V4Rh (C2/m), (010) surface, 4.1 Å film / GGA-PBEsol / surface energy γ 2.8 J/m²
potassium nitrite (P2_1/c), (010) facet, 9.5 Å film / SevenNet-l3i5 (machine-learned potential) / surface energy γ 0.2 J/m²
BeTl2GeTe4 (I-42m), (001) facet, 9.8 Å film / HSEsol (remark: doubtful: it includes the strain energy of another functional's geometry) / surface energy γ 0.6 J/m²
Ca5ZnO6 (C2/m), (010) facet, 10.0 Å film / vdW-DF3-opt2 (remark: doubtful: it includes the strain energy of another functional's geometry) / surface energy γ 1.6 J/m²
Zr3Ir2AuAl3 (P-62m), (10-10) facet, 18.9 Å film / r²SCAN+SOC (remark: doubtful: it includes the strain energy of another functional's geometry) / surface energy γ 2.2 J/m²
CsLiCdO2 (P-1), (010) facet, 5.6 Å film / BLYP+D3(BJ) (remark: doubtful: it includes the strain energy of another functional's geometry) / surface energy γ 0.9 J/m²
RbO4I (I4_1/a), (100) facet, 9.0 Å film / GGA-PBEsol / surface energy γ 0.3 J/m²
Yb3Co (Pnma), (100) surface, 14.3 Å film / PET-OMat-S (machine-learned potential) / surface energy γ 1.2 J/m²
Ag4SnSb (P4/mmm), (110) facet, 10.5 Å film / PET-OMat-S (machine-learned potential) / surface energy γ 0.3 J/m²
HfNb3C2N2 (Cm), (010) facet, 7.7 Å film / HSE06 (remark: doubtful: it includes the strain energy of another functional's geometry) / surface energy γ 3.1 J/m²
ScPd (Cmcm), (001) surface, 8.9 Å film / r²SCAN+D3(BJ)-ATM / surface energy γ 1.7 J/m²
MnFeB3 (Cmcm), (001) facet, 7.4 Å film / r²SCAN+rVV10 (remark: doubtful: it includes the strain energy of another functional's geometry) / surface energy γ 2.9 J/m²
CuBO2 (I-42d), (110) facet, 9.1 Å film / r²SCAN / surface energy γ 0.5 J/m²
Pd2AuCu3 (P4/mmm), (110) surface, 6.4 Å film / r²SCAN+rVV10 / surface energy γ 1.8 J/m²
MgPt3 (Pm-3m), (111) facet, 6.8 Å film / r²SCAN / surface energy γ 1.7 J/m²
RhNi3 (Pm-3m), (111) facet, 8.2 Å film / HSE06 (remark: doubtful: it includes the strain energy of another functional's geometry) / surface energy γ 1.2 J/m²
KCuFCl2 (I4/mcm), (100) surface, 10.5 Å film / LDA (remark: doubtful: it includes the strain energy of another functional's geometry) / surface energy γ 0.4 J/m²
CdZn2SeTe2 (I-4m2), (100) facet, 4.3 Å film / r²SCAN+D4 / surface energy γ 0.3 J/m²
Zr3Fe2Cu (P4/mmm), (110) facet, 6.6 Å film / EAM (force field) / surface energy γ 2.2 J/m²
Lu2Zr2O7 (C2/m), (010) facet, 9.2 Å film / r²SCAN+D3(BJ)-ATM / surface energy γ 1.5 J/m²
ZnSnSbBi (R3m), (11-20) facet, 9.1 Å film / r²SCAN+SOC (remark: doubtful: it includes the strain energy of another functional's geometry) / surface energy γ 0.4 J/m²
BaHg2 (Imma), (110) facet, 6.5 Å film / BEEF-vdW (remark: doubtful: it includes the strain energy of another functional's geometry) / surface energy γ 0.4 J/m²
Ba3CrN3 (P63/m), (0001) surface, 5.4 Å film / WC (remark: doubtful: it includes the strain energy of another functional's geometry) / surface energy γ 0.6 J/m²
Cr2As (P4/nmm), (100) facet, 5.2 Å film / MS0 (remark: doubtful: it includes the strain energy of another functional's geometry) / surface energy γ 1.3 J/m²